First-principles data

Q: What does r2SCAN give for Nd2ReC2 [Pnma]?
A: The bulk modulus is 114 GPa.

Q: What does r2SCAN give for SrCeF6 [Fm-3m]?
A: The energy above hull is 97 meV/atom, the cohesive energy is 5.41 eV/atom and the density is 2.95 g/cm³.

Q: What does r2SCAN+rVV10 give for HfTeS4 [P2/m]?
A: The bulk modulus is 35 GPa.

Q: What does r2SCAN give for La2Pd3GaAl4 [P-4m2]?
A: The absorption of a small sphere in water (400 to 700 nm) is 24 μm²/μm³ and the absorption of a small sphere in water (700 to 1350 nm) is 5.4 μm²/μm³.

Q: What does r2SCAN give for LuBiCl6 [C2]?
A: The r2SCAN gap without the coupling is 4.44 eV.

Task: estimate the r2SCAN+rVV10 shifted to the HSE06 gap result for Ta2O3(SeO4)2 [R-3m].
Answer: refractive index at long wavelengths 1.91, electronic permittivity 3.66, refractive index at 589 nm 1.96, birefringence at long wavelengths 0.017, birefringence at 589 nm 0.027 and Abbe number 29

Q: What does r2SCAN give for BaCuAuSn2 [I-4m2]?
A: The absorption of a small sphere in water (400 to 700 nm) is 17 μm²/μm³ and the absorption of a small sphere in water (700 to 1350 nm) is 9.3 μm²/μm³.

Task: estimate the r2SCAN result for Sc4Mg3Co [P4/mmm].
Answer: volume 22 Å³ per atom

Task: estimate the r2SCAN result for NbWPd6 [Pmm2].
Answer: nearest neighbours (Pd–Pd) 2.69 Å, nearest neighbours (Nb–Pd) 2.72 Å and nearest neighbours (W–Pd) 2.72 Å

Q: What does r2SCAN give for SrAgF4 [C2/m]?
A: The elastic constant (C46) is -0.7 GPa.

Task: estimate the r2SCAN shifted to the HSE06 gap result for Mn3S4 [P-1].
Answer: refractive index at 589 nm (at 51° from c) 2.61, refractive index at 589 nm (at 18° from b) 3.07 and refractive index at 589 nm (at 39° from a) 3.04

Q: What does r2SCAN+rVV10 give for AgBi4S7 [Cm]?
A: The band centre from the Fermi level (filled shells, S 3p) is -2.56 eV.